crystal, case, functional, remark, result
Cl substituting for Ni at the Σ3 (111)[1-10] symmetric tilt grain boundary in NiAl with the CsCl structure, one solute per 0.57 nm² of boundary area, r2SCAN, not checked against measurements, "change in Griffith work of interfacial separation per solute atom (Rice-Wang, negative if embrittling), solute at the energetically preferred site on either fracture surface -4.63 eV; change in ideal work of separation per area, solute in its most stable free-surface site on either side -1.31 J/m2; fracture-surface segregation energy, lowest over the sites of both surfaces, relative to substitutional solute in bulk NiAl (negative = attractive) -6.33 eV"
Mg at the coincidence boundary between Mo (001) and TiN (001), "0.79 nm² of interface per solute atom, surface cell ratio 8:9, relative rotation 45°, residual TiN strain -0.7% / -0.7%", PBEsol, "the same calculation in r2SCAN missed its lab check; an idealized interface, with no sites tried inside the TiN", "Δ(2γ_int) per solute atom in the Rice-Wang model, solute on the TiN fracture surface (negative = embrittling) 1.06 eV"
Cu substituting for Si at the (110) twin boundary in MnP-type NiSi, one solute atom per 0.68 nm², PBEsol, not checked against measurements; the fracture surfaces are metastable, "change in Griffith work of interfacial separation per solute atom (Rice-Wang, negative if embrittling), solute at the energetically preferred site on either fracture surface 0.28 eV"
P at the coincidence interface of Cu(111) with Si-terminated 3C-SiC(111), "one solute atom per 0.72 nm², matched at 13:9 surface cells, rotated by 13.9°, SiC strained by -1.4% and -1.4%", r2SCAN, "this method missed its lab check; an idealized interface, with no sites tried inside the SiC; the conductor would break within itself first; includes a transfer of charge that parted faces wouldn't have", "Δ(2γ_int) per solute atom in the Rice-Wang model, solute on the SiC fracture surface (negative = embrittling) -1.37 eV; ΔW_sep/A, solute on the SiC fracture surface -0.31 J/m2"
Ru at the Σ11 (332)[1-10] symmetric tilt grain boundary in fcc Cu, one solute atom per 1.20 nm², r2SCAN, only its sign was checked against measurements, "Rice-Wang embrittlement energy per solute atom, signed negative for embrittlers and positive for cohesion enhancers, solute not redistributed after cleavage 0.44 eV; ΔW_sep (solute at its as-cleaved surface site) 0.06 J/m2"
aluminum substituted for silicon at the coincidence interface between silicon-terminated CoSi₂(111) and beta-Si₃N₄(0001), "0.49 nm² of interface per solute atom, surface cell ratio 4:1, relative rotation 0°, residual Si₃N₄ strain -1.2% / -1.2%", PBEsol, "the same calculation in r2SCAN missed its lab check; an idealized interface, with no sites tried inside the Si3N4; the fracture surfaces are metastable", "Δ(2γ_int) per solute atom in the Rice-Wang model, solute on the CoSi₂ fracture surface (negative = embrittling) 0.21 eV"
F interstitial at the coincidence-lattice interface between Al₃Sc(111) and Ti(0001), "one impurity atom per 0.87 nm², near-coincidence match of 1:4 surface cells, in-plane rotation 0°, misfit accommodated by straining the titanium -1.6% and -1.6%", RPBE, "the same calculation in r2SCAN missed its lab check; an idealized interface, with no sites tried inside the Ti; the conductor would break within itself first", "ΔW_sep per solute atom (Rice-Wang), solute on the Ti fracture surface, negative for embrittlement -2.31 eV"
B substituting for Si at the tetragonal MoSi₂(110)/Ta-terminated WC-type TaN(0001) coincidence interface, "0.71 nm² of interface per solute atom, surface cell ratio 4:9, relative rotation 0.1°, residual TaN strain 2.8% / 2.5%", RPBE, "the same calculation in r2SCAN missed its lab check; an idealized interface, with no sites tried inside the TaN; the conductor would break within itself first", "Δ(2γ_int) per solute atom in the Rice-Wang model, solute on the TaN fracture surface (negative = embrittling) 0.20 eV"
P at the coincidence interface of Ir(111) with β-Si3N4(0001), "one solute atom per 1.60 nm², matched at 25:3 surface cells, rotated by 30°, Si3N4 strained by 3.2% and 3.2%", r2SCAN, "this method missed its lab check; an idealized interface, with no sites tried inside the Si3N4", "ΔW_sep per solute atom (Rice-Wang), solute on the Ir fracture surface, negative for embrittlement -1.34 eV; Δ(2γ_int), solute on the Ir fracture surface -0.13 J/m2"
S substituting for Al at the Σ5 (210)[001] symmetric tilt grain boundary in CsCl-type RuAl, one solute atom per 1.19 nm², PBEsol, not checked against measurements, "change in Griffith work of interfacial separation per solute atom (Rice-Wang, negative if embrittling), solute at the energetically preferred site on either fracture surface -0.73 eV"
S substituting for Mo at the coincidence interface of tetragonal MoSi2(110) with bcc Ta(110), "one solute atom per 1.06 nm², matched at 3:7 surface cells, rotated by 24.7°, Ta strained by 1.4% and -3.1%", RPBE, "the same calculation in r2SCAN missed its lab check; an idealized interface, with no sites tried inside the Ta; the conductor would break within itself first", "ΔW_sep per solute atom (Rice-Wang), solute on the Ta fracture surface, negative for embrittlement -4.56 eV"
solute P at the coherent Rh(111)/Ru(0001) heterointerface, "one impurity atom per 0.75 nm², near-coincidence match of 1:1 surface cells, in-plane rotation 0°, misfit accommodated by straining the ruthenium -0.6% and -0.6%", PBEsol, "the same calculation in r2SCAN missed its lab check; an idealized interface, with no sites tried inside the Ru; the conductor would break within itself first", "ΔW_sep per solute atom (Rice-Wang), solute on the Ru fracture surface, negative for embrittlement -1.59 eV"